Computed values

HISS gives C17H13F3O5S (P-1) a theoretical lowest direct bandgap of 2.653 eV and a reciprocal of the direction-averaged inverse hole effective mass of 1.849 mₑ.
r2SCAN gives As1 H4 O8 P1 Tl2 (C2, No. 5) (at the lattice parameters of Cs₂H₄AsPO₈) an electron band mass of 1.11 mₑ.
PBEsol gives As3 Ga2 In2 P1 (Cmm2, No. 35) (P1 ordering, 67% unlike pairs) (remark: doubtful: the gap is so narrow that the bands may be crossed or inverted) a theoretical energy band gap of 0.0 eV.
SOGGA gives Nb1 Si6 V2 (C222, No. 21) (remark: doubtful: it includes the strain energy of another functional's geometry) a formation energy per atom of -0.7 eV per atom.
LDA gives Ga2 Pt2 Sn1 (P3̄m1, No. 164) an atomic volume of 18 A^3/atom.
HSE06 predicts that SnPbSi4CGe5 (R3) (+2.4% biaxial strain in the (0001) plane) has an electronic density of states near the Fermi level (within about 0.4 eV) of 0.058 states/eV per atom.
PET-OMat-S (machine-learned potential) gives Ca3P2O8 (Cmce) a Hill shear modulus of 40.39 GPa, a Young's modulus (Voigt–Reuss–Hill average) of 105.0 GPa, a polycrystalline Poisson's ratio ν (Hill average) of 0.300, a polycrystalline P-wave velocity of 6.834 km/s, a transverse sound velocity vt of the polycrystalline aggregate of 3.650 km/s and a Debye characteristic temperature from elastic data of 515.4 K. Experimentally, Ca3P2O8 (hexagonal, R3c) has a Young's modulus of 100 GPa (ceramic).
SevenNet-0 (machine-learned potential) predicts that Au1 Rh1 Se2 (P6₃/mmc, No. 194) has a lowest optical phonon frequency at Γ (imaginary shown as negative) of 22.02 cm⁻¹.
HSE06+D3 predicts that tellurite (tellurium dioxide) (+0.8% uniaxial strain parallel to [001]) has a first-shell O bond distance (max.) of 2.124 Å.
rVV10 gives Nb2SnSe6 (C2/m) a formation energy per atom of -0.6 eV per atom.
rev-vdW-DF2 predicts that Pt1 Te4 Ti1 (P2/m, No. 10) (at a pressure of 0.5 GPa) has a theoretical energy band gap of 0.0 eV.
OFR2 predicts that Mn1 O8 Rh2 W1 (Cmmm, No. 65) ((100)-plane biaxial strain: -3.6%, cell clamped out of plane) has an electronic density of states near the Fermi level (within about 0.4 eV) of 0.365 states/eV per atom, a spin polarization around the Fermi energy of 5.52 % and a largest single-site spin moment (m_max) of 2.500 μB.